We ran r2SCAN+rVV10 on monoclinic HfO₂ (P21/c) with Y on 6.25% of its metal sites, 1.56% of its O sites vacant as charge compensation and an extra 3.12% vacant without it (stress-free, one quasi-random Hf30Y2O61 cell) and found that its mean atomic charge of Y from Bader analysis is 2.23 e, its mean atomic charge of Hf from Bader analysis is 2.63 e and its mean atomic charge of O from Bader analysis is -1.37 e. We ran r2SCAN+rVV10 on tetragonal (P42/nmc) HfO2 with Y on 6.25% of the cation sites, Ti on 3.12% of the cation sites and compensating vacancies on 1.56% of the O sites (stress-free, one quasi-random Hf29Y2TiO63 cell) and found that its mean atomic charge of Y from Bader analysis is 2.26 e, its mean atomic charge of Hf from Bader analysis is 2.74 e, its mean atomic charge of Ti from Bader analysis is 2.32 e and its mean atomic charge of O from Bader analysis is -1.37 e. We ran r2SCAN+rVV10 on Pca2_1 ZrO₂:Y with 6.25% Y on the cation sublattice and 1.56% compensating plus 1.56% uncompensated V_O on the O sublattice (stress-free, one quasi-random Zr30Y2O62 cell) and found that its mean atomic charge of Y from Bader analysis is 2.24 e, its mean atomic charge of Zr from Bader analysis is 2.65 e and its mean atomic charge of O from Bader analysis is -1.35 e. We ran r2SCAN+rVV10 on polar orthorhombic (Pca21) ZrO2 with Y on 3.12% of the cation sites and F on 1.56% of the anion sites (stress-free, one quasi-random Zr31YO63F cell) and found that its mean atomic charge of Y from Bader analysis is 2.26 e, its mean atomic charge of Zr from Bader analysis is 2.69 e, its mean atomic charge of O from Bader analysis is -1.35 e and its mean atomic charge of F from Bader analysis is -0.82 e. When antipolar HfO₂ (orthorhombic, Pbca, No. 61) with cation-site occupancies of 6.25% Y and 3.12% Ce and a compensating O-site vacancy fraction of 1.56% (stress-free, one quasi-random Hf29Y2CeO63 cell) is calculated with r2SCAN+rVV10, the mean atomic charge of Y from Bader analysis is 2.25 e, the mean atomic charge of Hf from Bader analysis is 2.73 e, the mean atomic charge of Ce from Bader analysis is 2.37 e and the mean atomic charge of O from Bader analysis is -1.36 e. When antipolar orthorhombic (Pbca) ZrO2 with Y on 6.25% of the cation sites, Si on 3.12% of the cation sites and compensating vacancies on 1.56% of the O sites (stress-free, one quasi-random Zr29Y2SiO63 cell) is calculated with r2SCAN+rVV10, the mean atomic charge of Y from Bader analysis is 2.25 e, the mean atomic charge of Zr from Bader analysis is 2.69 e, the mean atomic charge of Si from Bader analysis is 3.30 e and the mean atomic charge of O from Bader analysis is -1.36 e. We ran r2SCAN+rVV10 on non-polar orthorhombic (Pbcn) HfO2 with Y on 12.5% of the cation sites and Ta on 12.5% of the cation sites (stress-free, one quasi-random Hf24Y4Ta4O64 cell) and found that its mean atomic charge of Y from Bader analysis is 2.26 e, its mean atomic charge of Hf from Bader analysis is 2.74 e, its mean atomic charge of Ta from Bader analysis is 3.05 e and its mean atomic charge of O from Bader analysis is -1.36 e. When tetragonal (P42/nmc) HfO2 with Y on 6.25% of the cation sites and Ta on 6.25% of the cation sites (clamped to the polar phase's (001) plane at -2% biaxial strain, in its own lowest orientation, one quasi-random Hf28Y2Ta2O64 cell) is calculated with r2SCAN+rVV10 (remark: the tetragonal cell is distorted, and is tetragonal only on average), the mean atomic charge of Y from Bader analysis is 2.26 e, the mean atomic charge of Hf from Bader analysis is 2.73 e, the mean atomic charge of Ta from Bader analysis is 3.00 e and the mean atomic charge of O from Bader analysis is -1.36 e. We ran r2SCAN+rVV10 on antipolar Hf₀.₅Zr₀.₅O₂ (orthorhombic, Pbca, No. 61) with cation-site occupancies of 12.5% Y and 6.25% Ce and a compensating O-site vacancy fraction of 3.12% (stress-free, one quasi-random Hf13Zr13Y4Ce2O62 cell) and found that its mean atomic charge of Y from Bader analysis is 2.25 e, its mean atomic charge of Hf from Bader analysis is 2.72 e, its mean atomic charge of Zr from Bader analysis is 2.68 e, its mean atomic charge of Ce from Bader analysis is 2.37 e and its mean atomic charge of O from Bader analysis is -1.35 e. We ran r2SCAN+rVV10 on m-phase HfO₂ (P21/c) containing yttrium at 12.5% and niobium at 12.5% of all cations (stress-free, one quasi-random Hf24Y4Nb4O64 cell) and found that its mean atomic charge of Y from Bader analysis is 2.23 e, its mean atomic charge of Hf from Bader analysis is 2.72 e, its mean atomic charge of Nb from Bader analysis is 2.88 e and its mean atomic charge of O from Bader analysis is -1.34 e. We ran r2SCAN+rVV10 on monoclinic Y:HfO₂ (space group P21/c) with 6.25% Y on the cation sublattice, 1.56% compensating vacancies on the O sublattice and sequential dopant filling of adjacent cation layers perpendicular to the polar phase's c axis (stress-free, Hf30Y2O63 cell) and found that its mean atomic charge of Y from Bader analysis is 2.21 e, its mean atomic charge of Hf from Bader analysis is 2.72 e and its mean atomic charge of O from Bader analysis is -1.37 e. When Hf₀.₅Zr₀.₅O₂:Y (Pca2₁, 6.25% cation-site substitution, 1.56% of O sites vacant for charge balance) ((111) film at -3% biaxial strain, one quasi-random Hf15Zr15Y2O63 cell) is calculated with r2SCAN+rVV10, the mean atomic charge of Y from Bader analysis is 2.23 e, the mean atomic charge of Hf from Bader analysis is 2.72 e, the mean atomic charge of Zr from Bader analysis is 2.68 e and the mean atomic charge of O from Bader analysis is -1.36 e.